Calculated properties

Compound & Symmetry & System & Method & Result & experiment \\
\hline
orthorhombic Nd3N2SeBr & Pnma & - & r²SCAN+D4 & density 5.99 g/cm³; energy above competing phases 92 meV/atom & - \\
cubic Lu6Cu23 intermetallic & Fm-3m & - & r2SCAN & density 9.90 g/cm³; energy above competing phases 24 meV/atom; cohesive energy 4.17 eV/atom; states at Fermi level 0.53 per eV per atom & - \\
monoclinic lithium zirconium oxide (Li6Zr2O7) & C2/c & - & r2SCAN & density 3.57 g/cm³; energy above competing phases -13 meV/atom; cohesive energy 5.48 eV/atom & - \\
rhombohedral Sc8C4N & R-3m & - & r2SCAN & density 3.40 g/cm³; energy above competing phases 36 meV/atom; cohesive energy 6.00 eV/atom; states at Fermi level 0.21 per eV per atom & - \\
VW4Mo4 & Fmmm & - & r2SCAN & density 13.94 g/cm³; energy above competing phases 6 meV/atom; cohesive energy 6.61 eV/atom; states at Fermi level 0.39 per eV per atom & - \\
tetragonal ordered Ag2Mg0.875Cd0.125O4 & I-4 & - & r2SCAN & density 6.47 g/cm³; energy above competing phases 80 meV/atom; cohesive energy 3.47 eV/atom & - \\
rhombohedral CoSc16Ge15O56 & R-3m & - & r2SCAN & density 5.19 g/cm³; energy above competing phases 3 meV/atom; cohesive energy 6.00 eV/atom & - \\
tetragonal lanthanum magnesium silicide (LaMg2Si2) & P4/mmm & - & r2SCAN & density 3.74 g/cm³; energy above competing phases -28 meV/atom; cohesive energy 3.87 eV/atom; states at Fermi level 0.30 per eV per atom & - \\
monoclinic titanium niobium carbide (Ti5NbC3) & C2/m & treated as non-magnetic & r2SCAN & density 5.09 g/cm³; cohesive energy 6.56 eV/atom; states at Fermi level 0.517 per eV per atom & - \\
hexagonal ZrIrIn intermetallic & P-62m & - & r²SCAN+rVV10 & density 11.80 g/cm³; energy above competing phases 3 meV/atom; cohesive energy 6.14 eV/atom; states at Fermi level 0.27 per eV per atom & - \\
hexagonal Dy2O3 & - & - & r2SCAN & density 9.21 g/cm³; energy above competing phases 44 meV/atom & Dy2O3 (hexagonal): density = 8.012 g/cm³ \\
cubic ZrGe7F32 & I-43m & - & optB86b-vdW & density 3.19 g/cm³; energy above competing phases 30 meV/atom & - \\